DFT results

| crystal | symmetry | method | ΔH_f [eV atom⁻¹] |
|---|---|---|---|
| YNpAs2 | P4/mmm | DFT (r2SCAN) | -1.63 |